Formula  Symmetry  Method  Density of states within about 0.4 eV of the Fermi level [states/eV per atom]
WSb2  C2/m, #12  PBE+SOC  0.455
Hf2SiN3  C2/m, #12  DFT (PBEsol)  0.225